Simulation summary

r2SCAN+U gives MnBa₂TeO₆ [Fm3̄m, no. 225] a mean Bader basin volume (Ba) of 21.7 Å³, a mean Bader basin volume (Mn) of 9.4 Å³, a mean Bader basin volume (Te) of 8.4 Å³ and a mean Bader basin volume (O) of 13.0 Å³.

r2SCAN meta-GGA gives ZnMoTa₂ [P4/mmm, no. 123] a resistivity times mean free path along worst axis of 21.0 ×10⁻¹⁶ Ω m².

r2SCAN meta-GGA predicts that Pt₂RhMg₃ [P3̄m1, no. 164] has an interband ε2 (3 eV) of 9.2 and an interband ε2 (5 eV) of 5.4.

r2SCAN+U+rVV10 predicts that C3H9F6N3O2V2 [P2221] has a calculated least direct gap of 2.64 eV.

r2SCAN meta-GGA predicts that Sm2CoGa8 [P4/mmm] has a unscreened plasma energy of free electrons of 5.03 eV, a least unscreened plasma energy over polarisations of 3.19 eV, a lowest plasmon of 14.58 eV, a plasmonic quality −ε1/ε2 at 633 nm of 0.18, a sunlight absorbed by an opaque piece of 36 % and a daylight through a 10 nm film of 16 %.

r2SCAN meta-GGA gives Al₁₆Ni₃Zr₄ [P4/mmm, no. 123] a states at the Fermi level per eV per atom of its element (Zr 4d) of 0.87, a states at the Fermi level per eV per atom of its element (Ni 3d) of 0.34 and a states at the Fermi level per eV per atom of its element (Al 3p) of 0.20.

r2SCAN meta-GGA gives ZnCu₂Sr₂O₂S₂ [I4/mmm, no. 139] a quadrupole coupling size (S) of 0.756 MHz and a highest NQR line (S) of 0.378 MHz.

r2SCAN+rVV10 predicts that In₂Cs₄S₅ [P1̄, no. 2] has a hole mass (at 9° from a) of 4.1 m_e, a hole mass (at 9° from the normal to the ab plane) of 17 m_e and a hole mass (at 6° from b) of 36 m_e.